amorphous Al2O3 surface bearing 7.2 OH groups per nm², reaction O-[C4H12NSi]* + WCl5 → O-WCl4* + [C4H12NSi]Cl at a full inhibitor layer of bis(dimethylamino)dimethylsilane (bound by SiMe2(NMe2)2 + H* → SiC4H12N* + C2H7N; 1.8 per nm²), in-plane cell area 1.11 nm², pressure of the gas 10 Pa by transition-state theory on HSE06-D3(BJ)//r²SCAN+rVV10 (remark: not checked against measurements; from a constrained structure, not a true saddle; one patch of a glass that a learned potential made; the slab has a lower form; the true top may be higher; with estimated vibrations) -> log10 of the net turnover frequency in s⁻¹ at 250 °C, neglecting competing reactions 3.8, log10 of the net turnover frequency in s⁻¹ at 400 °C, neglecting competing reactions 2.8, log10 of the net turnover frequency in s⁻¹ at 550 °C, neglecting competing reactions 2.2
Ti in place of Si in the a-SiO2 stack between Mo(110) electrodes, with an added 1.8 O/nm², 2.5 Å from the outermost electrode plane at interface 1, site bonded to 4 O, 8.9×10¹³ cm⁻² by r2SCAN (remark: one site in one model; includes another atom's leaving its site; includes a wider rearrangement of the stack; only its sign was checked against measurements) -> electron barrier shift (positive for an increase in effective work function) 0.17 eV
amorphous Si3N4 surface with 4.3 NH2 nm⁻² and 4.3 NH nm⁻², reaction [C6H5S]* + Ru(tmm)(CO)3 → [C6H5S]Ru(tmm)(CO)2* + CO (Ru(tmm)(CO)3 = tricarbonyl(trimethylenemethane)ruthenium) at a full inhibitor layer of benzenethiol (bound by PhSH + NH2* → C6H5S* + NH3; 3.4 per nm²), less one molecule per cell,, in-plane cell area 1.16 nm², pressure of the gas 10 Pa by transition-state theory on rev-vdW-DF2//r²SCAN+rVV10 (remark: not checked against measurements; its edge-sharing tetrahedra may be unusually reactive; no saddle was found; one patch of a glass that a learned potential made; the products lie above the transition state; the slab has a lower form; with estimated vibrations) -> log10 of the reaction probability per surface collision at 250 °C -20.5
wurtzite GaN (space group P63mc), interstitial N, charge +1, Cs symmetry, local vibrational mode: the 2nd highest of 2, in a phonon gap by r2SCAN (remark: its lab check passed, but had no case like this) -> ν_harm(¹⁵N) − ν_harm(¹⁴N) for isotopic substitution of the defect N -5.4 cm^-1, ¹⁴N → ¹⁵N isotope shift of the harmonic frequency for an N atom 1.26 Å from the defect N atom -5.2 cm^-1
F–Si(100)(2×1) with one Si–F bond per dimer atom, O atom (in C5H13AlO; bonded to C and Al, and to Si of the surface) of reacted AlMe2(OiPr) (turned into C5H13AlFO (with F from the slab, on Si)), surface coverage 0.85 nm⁻² by r²SCAN on r²SCAN+rVV10 geometries (remark: other products may be lower) -> ground-state Bader charge of O -1.45 e, Bader charge of O with the core hole (hole charge included) -0.87 e, Bader electrons gained by the adsorbate upon core-hole creation (overestimates the charge transfer) 0.19
SiO2 on the polar faces of 4H-SiC, C atom (bonded to 4 Si at 1.85 to 1.90 Å; 3.4 Å from the defect's centre; 0.7 Å into the 4H-SiC from the interface at the C face (000-1) of 4H-SiC) at interstitial H (charge -1; 1.7 Å into the amorphous SiO2 from the interface at the C face (000-1) of 4H-SiC) in a stack by HSE06 ΔSCF (remark: atoms' shifts narrowly missed their lab check; one small model of the interface; atoms move off their sites) -> C 1s BE shift vs. the same atom without the defect -0.78 eV
pristine bixbyite In2O3(111), etch step CF4(g) → CF3 (on 1 O) + F (on 2 In) (CF4 breaking its C-F bond), 1.78 nm² slab model by transition-state theory on RPBE//r²SCAN+rVV10 (remark: not checked against measurements) -> log10 of the reaction rate per free site in s⁻¹ from the gas phase at 1 Torr and 25 °C -37.2, log10 of the reaction rate per free site in s⁻¹ from the gas phase at 1 Torr and 250 °C -20.2, log10 of the reaction rate per free site in s⁻¹ from the gas phase at 1 Torr and 600 °C -11.0
the reaction CH3C(CH3)CH3* → CH3C(CH2)CH3* + H* on N/Ti-terminated TiN(100) by optB88-vdW//rev-vdW-DF2 (remark: the same calculation in rev-vdW-DF2 missed its lab check; a much lower path may exist) -> barrier height from the adsorbed reactant to the transition state 1.39 eV
HfAl3 (space group I4/mmm), random distribution of aluminum vacancies, tetragonal D022, Al-site defect fraction 8%, equivalent to 6.2 in every 100 lattice sites, static atoms, orientationally averaged by PBEsol + Kubo-Greenwood (remark: not checked against measurements) -> residual electrical resistivity 109 μΩ cm, ρ_res/c (c = defect concentration) 17 μΩ cm per % of sites
atomic O adsorbed on Ru(0001) precovered with 1.9 chd per nm², 1.59 nm² cell, chd: 1,3-cyclohexadiene by rev-vdW-DF2 -> shortest O–Ru bond length between adsorbate and surface 2.00 Å
clean tungsten (110) surface, reaction AcOH → C2H3O2* + H* (by C-H scission; AcOH = acetic acid), in-plane cell area 1.13 nm², pressure of the gas 10 Pa by transition-state theory on r²SCAN+rVV10 (remark: this method missed its lab check on sticking probabilities; assumes that the H is carried off; the adsorbed molecule has a nearly broken bond) -> log10 of the net turnover frequency in s⁻¹ at 150 °C, neglecting competing reactions 4.2, log10 of the net turnover frequency in s⁻¹ at 250 °C, neglecting competing reactions 4.5, log10 of the net turnover frequency in s⁻¹ at 350 °C, neglecting competing reactions 4.4, log10 of the net turnover frequency in s⁻¹ at 450 °C, neglecting competing reactions 4.4
Ni + Ru system (two neutral atoms in free space), lowest electronic state found, head-on collision, vs. center-of-mass energy by scalar-relativistic MP2 (remark: not checked against measurements; less sure, as one determinant describes the pair poorly) -> distance of closest approach at 100 eV 1.018 Å, distance of closest approach at 300 eV 0.807 Å
interstitial H in amorphous In-Ga oxide (In:Ga = 1:5), 180-atom sample no. 6 by HISS + transition-state theory with r²SCAN prefactors (remark: a learned potential made the glass; the activation energy is too high, to judge by measurements) -> common logarithm of the defect's diffusion coefficient in cm² s⁻¹, charge state +1, 100 °C -22.0, common logarithm of the defect's diffusion coefficient in cm² s⁻¹, charge state +1, 200 °C -17.5, common logarithm of the defect's diffusion coefficient in cm² s⁻¹, charge state +1, 300 °C -14.6, common logarithm of the defect's diffusion coefficient in cm² s⁻¹, charge state +1, 400 °C -12.6
gas-phase reaction InH2(OEt) → InH2(OH) + C2H4 by transition-state theory on PBE0-D3(BJ) (remark: not checked against measurements) -> log10 of the first-order rate coefficient at the high-pressure limit, in s⁻¹, at 200 °C -13.9, log10 of the first-order rate coefficient at the high-pressure limit, in s⁻¹, at 300 °C -9.1, log10 of the first-order rate coefficient at the high-pressure limit, in s⁻¹, at 400 °C -5.7
surface reaction SiBr3I(ads) → SiBr3(ads) + I(ads) on C49-TiSi2(021) with Si termination (lattice parameters a < c < b) by harmonic transition-state theory on r²SCAN+rVV10//rev-vdW-DF2 (remark: the same calculation in rev-vdW-DF2 missed its lab check on barriers) -> log10(kf/s⁻¹) at 200 °C 11.7, log10(kf/s⁻¹) at 300 °C 11.8, log10(kf/s⁻¹) at 400 °C 11.9, base-10 logarithm of the per-site reverse rate constant in s⁻¹ at 300 °C and unit coverages -2.5, common logarithm of the reaction probability per molecule striking the surface from the gas at 300 °C -1.2
beta-Ga2O3 (space group C2/m), nitrogen in an interstitial position, charge 0, spin 1/2, about C1 symmetry, nucleus: O with 3 Ga at 1.83 to 1.97 Å, 3.63 Å from the atom with the most spin by DD-PBE0 on HSE06 geometries -> ¹⁷O Fermi contact term -8.35 MHz, electron–nuclear dipolar coupling constant T for ¹⁷O (A∥ = A_iso + 2T) -1.98 MHz, nuclear quadrupole coupling constant of ¹⁷O 4.85 MHz, net spin within the atom's Voronoi cell 0.011 electrons
an isolated pair of neutral C and O atoms, lowest electronic state found, classical scattering by the repulsive part of the potential, by centre-of-mass energy by scalar-relativistic r²SCAN (remark: not checked against measurements) -> momentum-transfer cross section at 100 eV 1.10 Å², momentum-transfer cross section at 300 eV 0.623 Å², momentum-transfer cross section at 1000 eV 0.230 Å², momentum-transfer cross section at 3000 eV 0.0758 Å²
dissociative electron attachment to gas-phase GeH2 yielding H⁻ and GeH by PBE0-D3(BJ)//ωB97X-D3(BJ) (remark: not checked against measurements) -> thermodynamic threshold energy at 0 K 2.23 eV
the gas-phase dissociative electron attachment e⁻ + Zr(CH2SiMe3)Cl3 → Zr(CH2SiMe3)Cl2⁻ + Cl by ωB97M-V//ωB97X-D3(BJ) (remark: not checked against measurements; a ground state's spin is unsure) -> thermodynamic threshold energy at 0 K 3.91 eV
bare TiN(100) vs. amorphous SiO2 (4.1 OH nm⁻²), initial uptake of tricarbonyl(trimethylenemethane)ruthenium after the inhibitor 1,2,4-triazole (100 Pa; a full layer wherever it stays), precursor gas at 10 Pa by transition-state theory on optB88-vdW//r²SCAN+rVV10 (no better than guessing on published processes) (remark: r2SCAN+rVV10 missed its lab check on sticking probabilities; first steps on ideal surfaces, not a film's selectivity; one patch of a glass that a learned potential made; the limits are for a further step that takes 1 s or no time; the reference surface relaxed to a lower form; the slab has a lower form; this approach missed its lab check on selectivity; uptake on TiN(100) may be too low) -> lower end of the estimated range of log10 of the TiN(100) versus SiO2 uptake-rate ratio at 250 °C -5.8, upper bound on log10(r_TiN(100)/r_SiO2) at 250 °C -3.6
vacancy-compensated antipolar Pbca-ZrO2 (6.25 cation% Al, 6.25 cation% Y, 3.12% of O sites vacant), cell and ions relaxed to zero stress, single Zr28Al2Y2O62 SQS cell by PBEsol (remark: not checked against measurements; a more distorted form of the stress-free polar phase is lower) -> total energy difference with respect to the polar Pca2_1 polymorph -17.4 meV per formula unit
Mo + Pd system (two neutral atoms in free space), ΔE = E_pair − ΣE_atom, lowest electronic state identified by scalar-relativistic CCSD(T) (remark: not checked against measurements) -> V(r = 1.6 Å) 9.816 eV
gaseous InMe2(hfac)⁻, doublet, anion of: (hexafluoroacetylacetonato)dimethylindium by ωB97X-D3(BJ) -> ZPE 3.685 eV
Ge(100)-(2×1), with one Cl on each dimer atom, etch step (*Ge)2GeCl2 + Cl(g) → (*Ge)GeCl3 + *Ge• (Cl• breaking the Ge-Ge back bond; once the site has reacted with 1 Cl2), 1.28 nm² cell by r²SCAN+rVV10 (remark: not checked against measurements; includes the strain of a crowded layer; without the halogen atom's spin-orbit coupling) -> E_ads before reaction (negative = bound) -0.35 eV
B1 MgO, complex formed by an oxygen vacancy and an oxygen vacancy, charge +1, spin 1/2, about D2h symmetry, nucleus: O with 6 Mg at 2.09 to 2.12 Å, 3.7 Å from the atom with the most spin, mean of 4 alike by r²SCAN on HSE06 geometries (remark: in a test radical the isotropic part was over 25% off the all-electron value) -> ¹⁷O Fermi contact term 9.25 MHz, electron–nuclear dipolar coupling constant T for ¹⁷O (A∥ = A_iso + 2T) -1.90 MHz
amorphous HfO2 surface bearing 6.7 OH groups per nm², HfCl4 adsorbed on a full inhibitor layer of 2,2,6,6-tetramethyl-3,5-heptanedione (enol) (bound by Hthd + OH* → C11H19O2* + H2O; 1.7 per nm²), less one molecule per cell,, slab cell with a surface area of 1.19 nm² by transition-state theory on r²SCAN+rVV10 (remark: not checked against measurements; one patch of a glass that a learned potential made; with estimated vibrations) -> Arrhenius desorption activation energy of the intact molecule at 250 °C 2.65 eV, log10 of the frequency factor for molecular desorption in s⁻¹ at 250 °C 18.2, base-10 logarithm of the rate constant for desorption of the intact molecule in s⁻¹ at 150 °C -13.4, base-10 logarithm of the rate constant for desorption of the intact molecule in s⁻¹ at 250 °C -7.4, base-10 logarithm of the rate constant for desorption of the intact molecule in s⁻¹ at 350 °C -3.3
amorphous InGaZnO4 (cooled at 270 K/ps), O atom (neighbours Ga at 1.80 Å (which has 4 O), In at 2.05 Å (5 O), In at 2.21 Å (5 O); 3.08 Å from the defect) at interstitial H (charge -1; as H on metal; nearest metals In at 1.8 Å, In at 2.8 Å, Zn at 3.1 Å, Ga at 3.1 Å and Zn at 3.3 Å) by r2SCAN (remark: not checked against measurements; a learned potential made the glass; usually not the lowest form at this charge; without the cell's charged background, about 0.2 eV higher per unit of positive charge; with the core hole its sign may differ) -> initial-state O 1s core-level shift (CLS) from the mean O binding energy in the defect-free film -0.39 eV, initial-state chemical shift of the O 1s XPS binding energy from the same atom's defect-free value -0.46 eV
Si DB (Ge, O and Si back bonds) + H near the interface of HfO2/SiO2 with Si0.75Ge0.25(001) pseudomorphic to Si, 0.6 Å into the Si0.75Ge0.25 from interface 1, its upper (001) face against SiO2 by HSE06 (remark: one site in one model) -> net magnetic moment (spin only) in charge state 0 0.00 Bohr magnetons
gas-phase reaction Co(tmeda)Cl2 + Si2H6 → CoH(tmeda)Cl + SiH3SiH2Cl, tmeda: tetramethylethylenediamine by ωB97X-D3(BJ) -> activation entropy at 298 K and 1 bar (from separated reactants, quartet path) -172.8 J/(mol K), zero-point contribution to the activation enthalpy (from separated reactants, quartet path) 4.3 kJ/mol
reaction TiCl4(g) + 5/2 [AlI3]2(g) + 7/2 H2(g) → TiAl(s) + 4 AlClI2(g) + 7 HI(g) by CCSD(T) with measured sublimation enthalpies and rev-vdW-DF2's formation energy of the solid -> enthalpy of reaction at 298 K 8.54 eV
amorphous In-Ga-Zn oxide (In:Ga:Zn = 5:1:6), Zn atom (neighbours O at 1.89, 1.89 and 1.92 Å; H at 1.77 Å; nearest metal Zn at 2.79 Å; 1.77 Å from the defect) at interstitial H (charge 0; as H on metal; nearest metals Zn at 1.8 Å, Zn at 1.8 Å, Zn at 1.8 Å, In at 2.9 Å and Zn at 3.3 Å) by r2SCAN (remark: a learned potential made the glass; the structure isn't a minimum in HSE06; the isotropic part lacks core polarization; this form is never the stable one in HSE06) -> contact hyperfine coupling to the Zn-67 nucleus -25.7 MHz, ⁶⁷Zn hyperfine tensor eigenvalue closest to zero -15.0 MHz, ⁶⁷Zn hyperfine coupling Ayy (intermediate-magnitude principal value) -24.8 MHz, ⁶⁷Zn hyperfine coupling Azz (largest-magnitude principal value) -37.3 MHz
wurtzite AlN (space group P63mc), RTA, 300 K by HSE06 (partly with r²SCAN force constants) + Boltzmann transport (3- and 4-phonon and isotope scattering) -> frequency at which the cumulative κL reaches 10% of its total 1.6 THz, frequency at which the cumulative κL reaches 50% of its total 5.2 THz, frequency at which the cumulative κL reaches 90% of its total 11 THz